According to DFT-PBEsol, TiO₂ (rutile phase, 8-f.u. supercell, 1 Ti replaced with Hf) ((110) epilayer, in-plane biaxial strain -2%, space group C2/m, rutile prototype axes a ≤ b, monodomain, strain clamped, T = 0 K) (remark: the same calculation in r2SCAN+rVV10 missed its lab check; for one orientation of the dopants; undoped rutile TiO2 comes out much too soft) has a lowest principal value of the static dielectric constant κ of 96.4, an intermediate principal value of the static permittivity tensor of 102 and a maximum principal static relative permittivity of 141.
According to r2SCAN+rVV10 with PBEsol's Born charges and ε∞, TiO₂:Ga (rutile, 2 Ga_Ti + 1 V_O in 8 f.u.) (lowest-energy ordering identified, epitaxial (110) film strained biaxially by +2%, P1, parent rutile axes with a ≤ b, single-domain state at T = 0 K, strain held fixed) (remark: this method missed its lab check; for one orientation of the dopants; the cell is polar, so this may be a frozen ferroelectric's response; undoped rutile TiO2 comes out much too soft) has a lowest principal value of the static dielectric constant κ of 40.0, an intermediate principal value of the static permittivity tensor of 56.4 and a maximum principal static relative permittivity of 72.7.
According to r2SCAN+rVV10 with PBEsol's Born charges and ε∞, H-doped perovskite SrTiO₃ (2 interstitial H, 1 Sr-site vacancy in 4 formula units) (T = 0 K, single domain, strain fixed at the zero-stress geometry, most favorable configuration found, SG Cm, pseudocubic a ≤ b ≤ c) (remark: this method missed its lab check; functionals disagree over twofold along one direction; the cell is polar, so this may be a frozen ferroelectric's response; omits the quantum motion that keeps real SrTiO3 non-polar) has a lowest principal value of the static dielectric constant κ of 28.1, an intermediate principal value of the static permittivity tensor of 30.3 and a maximum principal static relative permittivity of 112.
At the DFT (LDA) level, a perovskite SrTiO₃/SrHfO₃ (111) superlattice (repeat unit of 3 + 1 cation layers, cell fully relaxed in P1̄, pseudocubic a, b, c from shortest to longest, fixed-cell monodomain response at 0 K) (remark: the same calculation in r2SCAN+rVV10 missed its lab check; omits the quantum motion that keeps real SrTiO3 non-polar) shows a lowest principal value of the static dielectric constant κ of 94.9, an intermediate principal value of the static permittivity tensor of 135 and a maximum principal static relative permittivity of 175.
At the DFT-PBEsol level, the perovskite compound LaYO₃ (space group Pnma, unstressed, pseudo-cubic axes ordered a ≤ b ≤ c, fixed-strain monodomain response at 0 K) (remark: a very soft mode makes the permittivity uncertain along one axis) shows a lowest principal value of the static dielectric constant κ of 30.2, an intermediate principal value of the static permittivity tensor of 33.2 and a maximum principal static relative permittivity of 64.6.
At the DFT-PBEsol level, rutile TiO2 ((110) film strained 25% of the way to the lattice of RuO2, space group Cmm2, the ideal rutile cell's axes a ≤ b, single domain at 0 K and fixed strain) (remark: the same calculation in r2SCAN+rVV10 missed its lab check; functionals disagree on whether it's polar; the cell is polar, so this may be a frozen ferroelectric's response; its symmetry isn't settled; undoped rutile TiO2 comes out much too soft) shows a lowest principal value of the static dielectric constant κ of 253, an intermediate principal value of the static permittivity tensor of 399 and a maximum principal static relative permittivity of 530.
At the DFT (LDA) level, a perovskite SrTiO₃/CaHfO₃ (111) superlattice (3 and 1 cation planes in turn, stress-free, space group R3, pseudocubic axes a ≤ b ≤ c, single domain at 0 K and fixed strain) (remark: the same calculation in r2SCAN+rVV10 missed its lab check; the cell is polar, so this may be a frozen ferroelectric's response; omits the quantum motion that keeps real SrTiO3 non-polar) shows a lowest principal value of the static dielectric constant κ of 61.8, an intermediate principal value of the static permittivity tensor of 62.3 and a maximum principal static relative permittivity of 62.7.
At the DFT (LDA) level, perovskite (SrTiO₃)_4 containing 3 substitutional Ba at Sr positions (lowest arrangement found, (001) film clamped to the lattice of SrMoO3, space group Pm, pseudocubic axes a ≤ b, single domain at 0 K and fixed strain) (remark: the same calculation in r2SCAN+rVV10 missed its lab check; functionals disagree over twofold along one direction; for one orientation of the dopants; the cell is polar, so this may be a frozen ferroelectric's response; omits the quantum motion that keeps real SrTiO3 non-polar) shows a lowest principal value of the static dielectric constant κ of 78.0, an intermediate principal value of the static permittivity tensor of 157 and a maximum principal static relative permittivity of 203.
According to r2SCAN+rVV10 with PBEsol's Born charges and ε∞, the perovskite compound GdScO₃ (pseudomorphic (001) layer, in-plane strain εxx = εyy = +1%, P21/m, pseudocubic axes b ≥ a, one domain, constant-strain conditions at 0 K) (remark: not checked against measurements) has a lowest principal value of the static dielectric constant κ of 21.5, an intermediate principal value of the static permittivity tensor of 25.9 and a maximum principal static relative permittivity of 28.9.
At the r2SCAN+rVV10 with PBEsol's Born charges and ε∞ level, lutetium- and tantalum-doped TiO₂ anatase (1 Lu and 1 Ta in place of titanium in 8 formula units) (stress-free P2 cell, most stable atomic arrangement found, axes from the ideal anatase lattice (a ≤ b), evaluated for a single domain at 0 K with strain clamped) (remark: this method missed its lab check; functionals disagree over twofold along one direction; functionals disagree on whether it's polar; the cell is polar, so this may be a frozen ferroelectric's response; its symmetry isn't settled) shows a lowest principal value of the static dielectric constant κ of 21.1, an intermediate principal value of the static permittivity tensor of 61.7 and a maximum principal static relative permittivity of 73.4.
At the DFT-PBEsol level, perovskite SrTiO3 with 1 Hf for Ti in 4 formula units ((001) film at +1% biaxial strain, space group P1, pseudocubic axes a ≤ b, single domain at 0 K and fixed strain) (remark: the same calculation in r2SCAN+rVV10 missed its lab check; for one orientation of the dopants; the cell is polar, so this may be a frozen ferroelectric's response; omits the quantum motion that keeps real SrTiO3 non-polar) shows a lowest principal value of the static dielectric constant κ of 53.4, an intermediate principal value of the static permittivity tensor of 58.4 and a maximum principal static relative permittivity of 71.4.
At the DFT (LDA) level, anatase TiO2 with 4 Hf for Ti in 8 formula units (one quasi-random cell, stress-free, space group P21, the ideal anatase cell's axes a ≤ b, single domain at 0 K and fixed strain) (remark: the same calculation in r2SCAN+rVV10 missed its lab check; a very soft mode makes the permittivity uncertain along one axis; the cell is polar, so this may be a frozen ferroelectric's response) shows a lowest principal value of the static dielectric constant κ of 16.9, an intermediate principal value of the static permittivity tensor of 108 and a maximum principal static relative permittivity of 125.
At the DFT-PBEsol level, TiO₂:Al (rutile, 2 Al_Ti + 1 V_O in 16 f.u.) (P1 configuration, lowest in energy of those found, (101) film with biaxial strain η = -1%, ideal rutile setting, single domain at T = 0 K and constant strain) (remark: the same calculation in r2SCAN+rVV10 missed its lab check; the rutile cell can't hold a distortion that may lower it; a very soft mode makes the permittivity uncertain normal to the film; functionals disagree over twofold along one direction; for one orientation of the dopants; the cell is polar, so this may be a frozen ferroelectric's response; undoped rutile TiO2 comes out much too soft) shows a lowest principal value of the static dielectric constant κ of 68.0, an intermediate principal value of the static permittivity tensor of 145 and a maximum principal static relative permittivity of 4060.
At the r2SCAN+rVV10 with PBEsol's Born charges and ε∞ level, a perovskite SrTiO₃/SrZrO₃ (110) superlattice (1 and 1 cation planes in turn, stress-free, space group P21, pseudocubic axes a ≤ b, single domain at 0 K and fixed strain) (remark: this method missed its lab check; the cell is polar, so this may be a frozen ferroelectric's response; omits the quantum motion that keeps real SrTiO3 non-polar) shows a lowest principal value of the static dielectric constant κ of 26.1, an intermediate principal value of the static permittivity tensor of 44.2 and a maximum principal static relative permittivity of 58.4.
At the DFT-PBEsol level, (Y, Cl) co-doped rutile TiO₂ with 1 Y replacing Ti and 1 Cl replacing O in 8 formula units (lowest-energy configuration found, relaxed at zero stress, space group Cm, ideal rutile axes a ≤ b, single domain, clamped, 0 K) (remark: the same calculation in r2SCAN+rVV10 missed its lab check; the cell is polar, so this may be a frozen ferroelectric's response; undoped rutile TiO2 comes out much too soft) shows a lowest principal value of the static dielectric constant κ of 19.0, an intermediate principal value of the static permittivity tensor of 44.2 and a maximum principal static relative permittivity of 166.
According to DFT-PBEsol, perovskite (BaTiO₃)_8 containing 6 substitutional Zr at Ti positions (one quasi-random cell, stress-free, space group Cmc21, pseudocubic axes a ≤ b ≤ c, single domain at 0 K and fixed strain) (remark: the same calculation in r2SCAN+rVV10 missed its lab check; the cell is polar, so this may be a frozen ferroelectric's response) has a lowest principal value of the static dielectric constant κ of 48.0, an intermediate principal value of the static permittivity tensor of 127 and a maximum principal static relative permittivity of 141.
According to r2SCAN+rVV10 with PBEsol's Born charges and ε∞, anatase TiO2 with 2 Mg for Ti and 2 O vacancies in 8 formula units (lowest arrangement found, stress-free, space group P21, the ideal anatase cell's axes a ≤ b, single domain at 0 K and fixed strain) (remark: this method missed its lab check; the anatase cell is probably only metastable; the anatase cell is partly reconstructed) has a lowest principal value of the static dielectric constant κ of 15.2, an intermediate principal value of the static permittivity tensor of 19.1 and a maximum principal static relative permittivity of 22.3.
According to DFT-PBEsol, TiO₂:Al (rutile, 2 Al_Ti + 1 V_O in 8 f.u.) (lowest arrangement found, (101) film strained 50% of the way to the lattice of RuO2, space group P1, the ideal rutile cell's axes, single domain at 0 K and fixed strain) (remark: the same calculation in r2SCAN+rVV10 missed its lab check; undoped rutile TiO2 comes out much too soft) has a lowest principal value of the static dielectric constant κ of 29.0, an intermediate principal value of the static permittivity tensor of 29.7 and a maximum principal static relative permittivity of 77.5.
At the r2SCAN+rVV10 with PBEsol's Born charges and ε∞ level, anatase TiO2 with 1 Sr for Ti and 2 interstitial H in 16 formula units (lowest arrangement found, stress-free, space group C2, the ideal anatase cell's axes a ≤ b, single domain at 0 K and fixed strain) (remark: this method missed its lab check) shows a lowest principal value of the static dielectric constant κ of 26.5, an intermediate principal value of the static permittivity tensor of 42.3 and a maximum principal static relative permittivity of 44.8.
At the DFT-PBEsol level, a perovskite SrTiO₃/CaHfO₃ (111) superlattice (2 and 2 cation planes in turn, stress-free, space group R3, pseudocubic axes a ≤ b ≤ c, single domain at 0 K and fixed strain) (remark: the same calculation in r2SCAN+rVV10 missed its lab check; the cell is polar, so this may be a frozen ferroelectric's response; omits the quantum motion that keeps real SrTiO3 non-polar) shows a lowest principal value of the static dielectric constant κ of 36.8, an intermediate principal value of the static permittivity tensor of 39.4 and a maximum principal static relative permittivity of 39.5.
At the r2SCAN+rVV10 with PBEsol's Born charges and ε∞ level, (Al, Ta) co-doped rutile TiO₂ with 1 Al and 1 Ta on Ti sites in 8 formula units (monodomain (001) epilayer, +2% biaxial strain, most stable arrangement identified, sp. gr. Cm, ideal rutile crystal axes a ≤ b, constant-strain conditions at 0 K) (remark: this method missed its lab check; the cell is polar, so this may be a frozen ferroelectric's response; undoped rutile TiO2 comes out much too soft) shows a lowest principal value of the static dielectric constant κ of 82.2, an intermediate principal value of the static permittivity tensor of 124 and a maximum principal static relative permittivity of 165.
At the DFT-PBEsol level, rock-salt MgO with 2 Be for Mg in 16 formula units (one quasi-random cell, (111) film at +1% biaxial strain, space group P1, pseudocubic axes a ≤ b ≤ c, single domain at 0 K and fixed strain) (remark: the same calculation in r2SCAN+rVV10 missed its lab check; r2SCAN+rVV10 misses the rise in permittivity seen in real (Be,Mg)O films) shows a lowest principal value of the static dielectric constant κ of 10.0, an intermediate principal value of the static permittivity tensor of 10.6 and a maximum principal static relative permittivity of 11.2.
According to DFT-PBEsol, (Al, Sb) co-doped rutile TiO₂ with 1 Al and 1 Sb on Ti sites in 16 formula units (lowest arrangement found, stress-free, space group Fmm2, the ideal rutile cell's axes a ≤ b, single domain at 0 K and fixed strain) (remark: the same calculation in r2SCAN+rVV10 missed its lab check; a very soft mode makes the permittivity uncertain along one axis; functionals disagree over twofold along one direction; the cell is polar, so this may be a frozen ferroelectric's response; undoped rutile TiO2 comes out much too soft) has a lowest principal value of the static dielectric constant κ of 275, an intermediate principal value of the static permittivity tensor of 381 and a maximum principal static relative permittivity of 670.
According to DFT-PBEsol, (Ba, Ta) co-doped rutile TiO₂ with 1 Ba and 2 Ta on Ti sites in 16 formula units (configuration: lowest energy found, geometry: stress-free, space group: P1, axes: ideal rutile with a ≤ b, single domain, 0 K, fixed strain) (remark: the same calculation in r2SCAN+rVV10 missed its lab check; the rutile cell is partly reconstructed; the rutile cell can't hold a distortion that may lower it; the cell is polar, so this may be a frozen ferroelectric's response; undoped rutile TiO2 comes out much too soft) has a lowest principal value of the static dielectric constant κ of 36.3, an intermediate principal value of the static permittivity tensor of 169 and a maximum principal static relative permittivity of 199.